Simulation summary

DFT-r2SCAN run on PtRh5Hf4 (space group C2/m, No. 12) finished: plasma frequency = 3.01 eV, Fermi-surface rms average of vF = 4.27 ×10⁵ m/s, ρ0 × λ = 24.1 ×10⁻¹⁶ Ω m², smallest principal plasma frequency = 2.67 eV, ħω_p (max) = 3.37 eV, resistivity scaling figure of merit ρλ for the best axis = 19.1 ×10⁻¹⁶ Ω m²
r2SCAN+rVV10 run on USc2Rb2S6 (space group C2/m, No. 12) finished: mean atomic volume = 27 Å³ per atom
DFT-r2SCAN run on Ti2Nb6Mo (space group P-1) finished: elastic stiffness C44 = 37.7 GPa, elastic stiffness C55 = 47.6 GPa, elastic stiffness C66 = 51.1 GPa, elastic stiffness C14 = 5.6 GPa, elastic stiffness C15 = 6.1 GPa, elastic stiffness C16 = 3.4 GPa
r2SCAN+U run on CrZnSiO5 (space group P-1, No. 2) finished: hole effective mass at 11° from the c axis = 1.4 m₀, hole mass 8° off the a-axis = 3.0 m₀, hole mass 4° off the (010) normal = 4.0 m₀
r2SCAN+U run on Mn2Ti3Nb(PO4)6 (space group R3) finished: net magnetic moment μ = 0.0 μB/atom
DFT-r2SCAN run on Ag2CeSi2 (space group I4/mmm, No. 139) finished: Ce 5d PDOS at EF (states/eV/Ce atom) = 0.39, Ce 4f PDOS at EF (states/eV/Ce atom) = 0.42, Ag 4d PDOS at EF (states/eV/Ag atom) = 0.042, Si 3p PDOS at EF (states/eV/Si atom) = 0.20
r2SCAN+rVV10 run on VSbSe4 (space group C2/m, No. 12) finished: elastic stiffness C44 = 47.5 GPa, elastic stiffness C55 = 14.1 GPa, elastic stiffness C66 = 6.6 GPa, elastic stiffness C15 = -1.3 GPa, elastic stiffness C25 = -1.3 GPa, elastic stiffness C35 = -16.6 GPa
DFT-HSE06 run on C9H10N3O9Sm (space group P-1, No. 2) (remark: 4f levels left out) finished: computed min. direct gap = 4.31 eV